Computed values

HSE06 hybrid DFT run on Cs1 Mn2 Sn2 Te8 Tl3 (P222) finished: computed band gap = 1.50 eV